Q: What does DFT-HSE06 give for Ti3SiO (space group #221)?
A: The density of states N(E) averaged over approximately E_F ± 0.2 eV is 0.540 states/eV per atom.

Q: What does DFT-r2SCAN give for TaCu6Ni2 (space group #12)?
A: The density of states N(E) averaged over approximately E_F ± 0.2 eV is 0.384 states/eV per atom.

Task: estimate the DFT (LDA) result for Mo4IrRhCo2 (space group #123).
Answer: density of states N(E) averaged over approximately E_F ± 0.2 eV 0.570 states/eV per atom

Task: estimate the MN15-L result for Ti2V2C3 (space group #160) (under biaxial strain of -2% in the (0001) plane).
Answer: density of states N(E) averaged over approximately E_F ± 0.2 eV 0.390 states/eV per atom

Q: What does DFT-PBEsol give for Co5Ge (space group P-3m1) (at 2.5 GPa)?
A: The density of states N(E) averaged over approximately E_F ± 0.2 eV is 1.409 states/eV per atom, the spin polarization near the Fermi level is -65.95 % and the largest atomic spin magnetic moment is 1.652 Bohr magnetons.

Task: estimate the r2SCAN-L result for CaInSn (space group #194) (at 1 gigapascals).
Answer: density of states N(E) averaged over approximately E_F ± 0.2 eV 0.332 states/eV per atom

Q: What does vdW-DF-C09 give for Cd4Bi2O (space group #139)?
A: The density of states N(E) averaged over approximately E_F ± 0.2 eV is 0.311 states/eV per atom.

Q: What does DFT-r2SCAN give for VFe2S4 (space group Cm) (remark: doubtful: the cells may be in different spin or electronic states, so their differences needn't come from the stated change)?
A: The density of states N(E) averaged over approximately E_F ± 0.2 eV is 0.604 states/eV per atom.

Task: estimate the MN15-L result for InAu2Sb (space group #123) (uniaxial strain ε = +0.5% along [100]).
Answer: density of states N(E) averaged over approximately E_F ± 0.2 eV 0.411 states/eV per atom and average band velocity magnitude at E_F 10.47 10⁵ m/s

Q: What does r2SCAN-L give for Fe4Ir (space group I4/m)?
A: The density of states N(E) averaged over approximately E_F ± 0.2 eV is 0.762 states/eV per atom, the spin polarization near the Fermi level is 19.52 % and the largest atomic spin magnetic moment is 2.589 Bohr magnetons.

Q: What does vdW-DF-cx give for Mn2NiGa3 (space group #123)?
A: The density of states N(E) averaged over approximately E_F ± 0.2 eV is 0.476 states/eV per atom, the spin polarization near the Fermi level is -20.74 % and the largest atomic spin magnetic moment is 2.278 Bohr magnetons.

Task: estimate the HLE17 result for PuPt (space group #221).
Answer: density of states N(E) averaged over approximately E_F ± 0.2 eV 3.225 states/eV per atom, average band velocity magnitude at E_F 0.862 10⁵ m/s, spin polarization near the Fermi level 97.69 % and largest atomic spin magnetic moment 5.693 Bohr magnetons